First-principles data

At the r²SCAN level, the (110) face of HfZrMoZn (F-43m) (4.7 Å film) shows a DOS within ~0.2 eV of EF of 1.187 states/eV per atom.

At the GGA-PBEsol level, the (100) surface of Ir8Cu (I4/mmm) (16.2 Å film) shows a DOS within ~0.2 eV of EF of 1.262 states/eV per atom.

According to mBEEF, the (10-11) face of In6Al7 (R-3m) (4.8 Å film) has a DOS within ~0.2 eV of EF of 0.552 states/eV per atom.

According to r²SCAN, TaAs2 (tantalum diarsenide) (I4/mmm) has a DOS within ~0.2 eV of EF of 0.427 states/eV per atom and an average electron speed at the Fermi level of 9.284 10⁵ m/s.

At the r²SCAN level, the (101) surface of Ti3Ni2 (P4/mmm) (8.7 Å film) shows a DOS within ~0.2 eV of EF of 0.885 states/eV per atom, a spin polarisation near the Fermi level of 10.00 % and a max. atomic spin moment ms of 1.412 Bohr magnetons.

According to HSE12+SOC, the (100) face of Hf2IrSi2 (Immm) (7.5 Å film) has a DOS within ~0.2 eV of EF of 0.469 states/eV per atom.

At the r²SCAN level, a slab cut parallel to the (110) plane of TiMo2 (about 11 Å thick, with Al for the outermost Ti) shows a DOS within ~0.2 eV of EF of 0.862 states/eV per atom.

According to HISS, the (100) face of V4N3 (I4/mmm) (8.1 Å film) has a DOS within ~0.2 eV of EF of 0.273 states/eV per atom.

According to GGA-PBEsol, the (110) surface of Zr2Ta2Rh (I4/mmm) (4.7 Å film) has a DOS within ~0.2 eV of EF of 1.301 states/eV per atom.

According to GGA-PBEsol, the (100) face of Zr2PtNi2 (P4/mbm) (3.4 Å film) (remark: doubtful) has a DOS within ~0.2 eV of EF of 1.052 states/eV per atom.

At the r²SCAN+SOC level, the (110) face of BaSr2Zn (P4/mmm) (5.6 Å film) (remark: doubtful) shows a DOS within ~0.2 eV of EF of 1.199 states/eV per atom.

At the r²SCAN level, the (110) face of fluorite protactinium(IV) oxide (9.5 Å film) shows a DOS within ~0.2 eV of EF of 1.154 states/eV per atom.

According to HSEsol, the (010) face of CuClI (P-1) (11.7 Å film) (remark: doubtful: the run may have ended in a false, metastable or unconverged electronic or spin state) has a DOS within ~0.2 eV of EF of 0.604 states/eV per atom.

According to r²SCAN, a slab cut parallel to the (11-20) plane of BaRhCu2 (about 8 Å thick (on the ordered crystal's own axes), with Ag for the outermost Cu) has a DOS within ~0.2 eV of EF of 0.555 states/eV per atom.

According to r²SCAN+D3(BJ)-ATM, the (110) face of ZrAg2In (P4mm) (9.0 Å film) has a DOS within ~0.2 eV of EF of 0.767 states/eV per atom.

According to mBEEF, Nb2VAu2 (I4/mmm) has a DOS within ~0.2 eV of EF of 0.716 states/eV per atom.

At the HSE level, the (110) face of Sr2Cu (I4/mmm) (8.0 Å film) shows a DOS within ~0.2 eV of EF of 0.795 states/eV per atom.

According to BEEF-vdW, a slab cut parallel to the (001) plane of TiTa2Ge6 (about 14 Å thick ({0001} on the underlying hexagonal axes)) has a DOS within ~0.2 eV of EF of 0.702 states/eV per atom.

At the HSE level, Ti8Al (I4/mmm) shows a DOS within ~0.2 eV of EF of 0.677 states/eV per atom.

According to GGA-PBEsol, the (110) face of Sr4AuGa (P4/mmm) (10.9 Å film) has a DOS within ~0.2 eV of EF of 0.968 states/eV per atom.

According to GGA-PBEsol, Ta3NbMn2 (P4/mmm) has a DOS within ~0.2 eV of EF of 0.537 states/eV per atom, a VRH shear modulus G of 83.24 GPa, an E_Hill of 222.9 GPa, an elastic constant C11 of 377.2 GPa, an elastic constant C12 of 171.9 GPa and an elastic constant C13 of 165.5 GPa.

According to GGA-PBEsol, the (010) face of TaPd2 (Immm) (7.7 Å film) has a DOS within ~0.2 eV of EF of 0.794 states/eV per atom.

At the HSEsol level, Sr2PtIn6 (P-3m1) shows a DOS within ~0.2 eV of EF of 0.453 states/eV per atom.

According to HSE, Ti6RuFe (I4/mmm) has a DOS within ~0.2 eV of EF of 0.752 states/eV per atom.